{"compound": "ScPtNiSn", "space_group": "F-43m", "system": "(110) surface, 9.0 Å film", "method": "r2SCAN", "work function φ [eV]": 3.84}
{"compound": "HfCoSi", "space_group": "#139", "system": "(100)-oriented surface, 5.5 Å film", "method": "r2SCAN+rVV10", "work function φ [eV]": 4.22}
{"compound": "Ni6SnTe2", "space_group": "#107", "system": "(100)-oriented surface, 5.6 Å film", "method": "r2SCAN", "work function φ [eV]": 4.57}
{"compound": "Y2InSn2", "space_group": "#127", "system": "(100)-oriented surface, 11.6 Å film", "method": "PBEsol", "work function φ [eV]": 3.42}
{"compound": "Ag6Cu", "space_group": "R-3m", "system": "(11-20) surface, 7.1 Å film", "method": "WC", "work function φ [eV]": 4.09}
{"compound": "CaTaIr", "space_group": "#129", "system": "(100)-oriented surface, 6.7 Å film", "method": "r2SCAN", "work function φ [eV]": 3.68}
{"compound": "Ta3W2C5", "space_group": "#71", "system": "(001)-oriented surface, 15.5 Å film", "method": "PBEsol", "work function φ [eV]": 4.70}
{"compound": "CaY2Te3", "space_group": "#71", "system": "(010)-oriented surface, 9.2 Å film", "method": "r2SCAN", "work function φ [eV]": 2.66}
{"compound": "BaNiGe", "space_group": "#64", "system": "(001)-oriented surface, 11.6 Å film", "method": "HSE06", "remark": "doubtful: this k-mesh is coarse for a metal", "work function φ [eV]": 3.83}
{"compound": "CaCu2In", "space_group": "#51", "system": "(001)-oriented surface, 7.2 Å film", "method": "MGGAC", "work function φ [eV]": 3.89}
{"compound": "Rh3Pt7", "space_group": "#12", "system": "(100)-oriented surface, 6.9 Å film", "method": "PBEsol", "work function φ [eV]": 4.84}
{"compound": "CrMn2C", "space_group": "#63", "system": "(110)-oriented surface, 10.1 Å film", "method": "r2SCAN", "remark": "doubtful", "work function φ [eV]": 3.92}
{"compound": "Ag4Al3", "space_group": "R3m", "system": "(11-20) surface, 7.3 Å film", "method": "LDA", "work function φ [eV]": 4.34}
{"compound": "PtAg", "system": "(110) thin film, about 8 Å thick ({100} on the underlying cubic axes), with Cd for the outermost Ag", "method": "BEEF-vdW", "remark": "doubtful", "work function φ [eV]": 4.84}
{"compound": "Zr2Mo2C3", "space_group": "#160", "system": "(11-20)-oriented surface, 4.7 Å film", "method": "PBEsol", "work function φ [eV]": 3.46}
{"compound": "Nb2Au3", "space_group": "#139", "system": "(110)-oriented surface, 8.1 Å film", "method": "r2SCAN", "work function φ [eV]": 4.44}